Compound	Case	Method	Remark	Result
clean (100)-oriented TiN surface	MoO2Cl2 adsorbed on a full inhibitor layer of iodoethane (bound by EtI → C2H5* + I*; 1.7 per nm²), less one molecule per cell,, 1.78 nm² cell, gas at 10 Pa	transition-state theory on optB88-vdW//r2SCAN+rVV10	not checked against measurements; its electronic state is in doubt; the inhibitors move aside, over an unknown barrier; with estimated vibrations	common logarithm of the fraction of sites occupied by the intact molecule at equilibrium at 400 °C, disregarding reactions 0.0
amorphous HfO2 with 6.7 OH per nm²	reaction O-[C3H9Si]* + GaMe3 → O-GaMe2* + [C3H9Si]Me (GaMe3 = trimethylgallium) at a full inhibitor layer of (dimethylamino)trimethylsilane (bound by SiMe3(NMe2) + H* → SiC3H9* + C2H7N; 2.5 per nm²), less one molecule per cell,, 1.19 nm² cell	r2SCAN+rVV10	one patch of a glass that a learned potential made	length of the reacting Si–C bond in the transition-state structure 2.21 Å; length of the reacting Ga–O bond in the transition-state structure 1.94 Å; length of the reacting Si–O bond in the transition-state structure 1.94 Å; length of the reacting Ga–C bond in the transition-state structure 2.17 Å
amorphous SiO2 with a surface F density of 4.1 nm⁻²	reaction F* + MoOCl4 → MoOFCl4* (bound by one of its O in the place of that F), 1.45 nm² cell	rev-vdW-DF2//r2SCAN+rVV10	not checked against measurements; one patch of a glass that a learned potential made; the slab has a lower form	energy change of reaction from isolated reactants to adsorbed products 0.15 eV
W(110)-(2×1)-O (0.5 ML, threefold hollow sites)	MoO2Cl2 adsorbed on a full inhibitor layer of aniline (bound by aniline → C6H6N* + ½ H2; 3.5 per nm²), less one molecule per cell,, 1.70 nm² cell, gas at 10 Pa	transition-state theory on r2SCAN+rVV10	not checked against measurements; with estimated vibrations	common logarithm of the fraction of sites occupied by the intact molecule at equilibrium at 400 °C, disregarding reactions 0.0
clean Cu(111)	RuO4 adsorbed on a full inhibitor layer of butyl(dimethylamino)dimethylsilane (bound by SiMe2(nBu)(NMe2) → SiC8H20N* + ½ H2; 1.3 per nm²), 1.48 nm² cell	rev-vdW-DF2//r2SCAN+rVV10	not checked against measurements	energy of molecular adsorption, with negative values meaning bound -3.01 eV
clean Ru(0001)	reaction C4H11OSi* → CH2* + C3H9OSi* at a full inhibitor layer of methoxytrimethylsilane (bound by SiMe3(OMe) → SiC4H11O* + ½ H2; 2.5 per nm²), 1.57 nm² cell	r2SCAN+rVV10	an unconfirmed saddle; some of the layer's molecules broke further as it was packed	Si–C separation at the saddle point for the bond that breaks 1.93 Å; lower bound on the imaginary frequency of the transition state 93 cm-1